HSE06 gives MgPtO<sub>4</sub>H<sub>2</sub> [P6<sub>3</sub>/m] a computed band gap of 3.65 eV.

r2SCAN predicts that the (111) Ga<sub>4</sub>Co<sub>3</sub>La surface [P4/mmm] has a surface energy per unit area of 1.31 J/m².

r2SCAN+D4 predicts that the (010) AcTe<sub>3</sub> surface [Cmcm] has a surface energy per unit area of 0.16 J/m².

r2SCAN gives Al<sub>3</sub>Rh<sub>2</sub>La [P6/mmm] an rms electron velocity at the Fermi level of 4.93 10⁵ m/s, an unscreened plasma frequency along a of 3.44 eV, a plasma frequency ω<sub>p</sub> along b of 3.44 eV and a plasma energy along the c direction of 5.81 eV.

r2SCAN gives Sr6PbGeO2 [Pmc21] a ΔE<sub>f</sub> of -1.63 eV per atom.

HSE06 gives ordered Mg<sub>0.5</sub>Cd<sub>0.5</sub>O [I-42d] a magnetization M of 0.00 μ_B/atom.

r2SCAN gives ordered Ga<sub>0.75</sub>Al<sub>1.25</sub>O<sub>3</sub> [R3c] a ρ of 4.99 g/cc, an energy relative to competing phases of 15 meV per atom and a cohesion energy of 5.86 eV per atom.

r2SCAN gives L21 SnTiCo<sub>2</sub> a magnetization M of 0.50 μ_B/atom. In the lab, SnTiCo2 (Fm-3m) shows a saturation moment per atom of 0.49 μB (full Heusler).

r2SCAN+rVV10 predicts that ruthenium monosilicide [P4/nmm] has a ΔE<sub>f</sub> of -0.49 eV per atom. When RuSi (phase not stated) is measured, the formation enthalpy is -84.5 kJ/mol (298 K).

HSE06+D3 gives PdPt17S36 [P2/m] a ρ of 8.24 g/cc and an energy relative to competing phases of 8 meV per atom.

r2SCAN gives Co<sub>15</sub>Fe<sub>8</sub>Ti<sub>8</sub> [F-43m] a ρ of 7.31 g/cc, an energy relative to competing phases of 53 meV per atom, a cohesion energy of 4.96 eV per atom and a density of states at the Fermi level of 0.50 per eV per atom.

vdW-DF3-opt2 predicts that GeSi<sub>16</sub>Se<sub>15</sub>S<sub>16</sub> [P1] has a ρ of 3.15 g/cc.